| formula | symmetry | method | incompressibility [GPa] |
|---|---|---|---|
| La2PdCuGe2 | P-6m2 | PET-OMat-S (machine-learned potential) | 75 |
| ReMo3O12 | Im-3m | PBEsol | 233 |